DFT results

Formula & Space group & System & Functional & Remark & Surface energy σ [J/m²] \\
\hline
(001)-oriented CaCr$_{2}$Se$_{4}$ surface & P2/m, no. 10 & - & DFT (r2SCAN) & - & 0.60 \\
(301)-oriented CaAg$_{9}$Al$_{2}$ surface & I4$_{1}$/amd, no. 141 & - & DFT (r2SCAN) & - & 1.00 \\
(111)-oriented AsCl$_{3}$ surface & P2$_{1}$2$_{1}$2$_{1}$, no. 19 & - & r²SCAN+rVV10 & - & 0.13 \\
(001)-oriented KCu$_{4}$S$_{3}$ surface & P4/mmm, no. 123 & - & DFT (r2SCAN) & - & 0.37 \\
RhAg8 & I4/mmm & (301) surface & DFT (r2SCAN) & - & 1.01 \\
(001)-oriented CaAg$_{2}$O$_{4}$ surface & I4$_{1}$/a, no. 88 & - & DFT (r2SCAN) & - & 1.40 \\
(111)-oriented La$_{2}$ZnGa$_{3}$ surface & Fmmm, no. 69 & - & DFT (r2SCAN) & - & 0.96 \\
(100)-oriented In$_{2}$Sn$_{3}$S$_{7}$ surface & P2$_{1}$/m, no. 11 & - & DFT (r2SCAN) & - & 0.23 \\
(11$\bar{2}$3)-oriented ordered CdTe$_{0.8}$S$_{0.2}$ surface & R3m, no. 160 & - & r²SCAN+rVV10 & - & 0.43 \\
(10$\bar{1}$0)-oriented V$_{3}$C surface & P6$_{3}$22, no. 182 & - & DFT (r2SCAN) & - & 2.98 \\
(012)-oriented C$_{7}$H$_{2}$N$_{2}$S$_{2}$F$_{3}$ surface & P$\bar{1}$, no. 2 & - & r²SCAN+rVV10 & - & 0.15 \\
Al5O6(BO3) & Cmc21 & (021) surface & DFT (r2SCAN) & may be polar & 1.44 \\
(001)-oriented MnPd$_{15}$Sn$_{4}$ surface & P4/mmm, no. 123 & - & DFT (r2SCAN) & - & 1.48 \\
(110)-oriented GeTe$_{2}$ surface & Ibam, no. 72 & - & r²SCAN+rVV10 & - & 0.16 \\
(110)-oriented Pt$_{12}$Si$_{5}$ surface & I4/m, no. 87 & - & DFT (r2SCAN) & - & 1.28 \\
TiV5 & C2/m & (31-1) surface & DFT (r2SCAN) & - & 2.46 \\
(100)-oriented TlBi$_{2}$F$_{7}$ surface & P2$_{1}$/c, no. 14 & - & DFT (r2SCAN) & perhaps lowered by a distortion & 0.22 \\
(112)-oriented DyTi$_{2}$Ga$_{4}$ surface & I4/mmm, no. 139 & - & DFT (r2SCAN) & - & 1.47 \\
(0001)-oriented LaIr$_{3}$Ge$_{2}$ surface & P6/mmm, no. 191 & - & DFT (r2SCAN) & perhaps lowered by a distortion & 1.58 \\
(211)-oriented Hf$_{2}$MoSi$_{2}$ surface & P4/mbm, no. 127 & - & DFT (r2SCAN) & - & 2.28 \\
(20$\bar{2}$1)-oriented Pr$_{2}$IrSi$_{3}$ surface & P6/mmm, no. 191 & - & DFT (r2SCAN) & - & 1.29 \\
Y3GeSe2 & Immm & (001) surface & DFT (r2SCAN) & - & 0.87 \\
(111)-oriented Nowotny–Juza LiCdP surface & - & - & DFT (r2SCAN) & may be polar & 0.64 \\
(001)-oriented NbMo$_{5}$ surface & Cmmm, no. 65 & - & DFT (r2SCAN) & - & 2.94 \\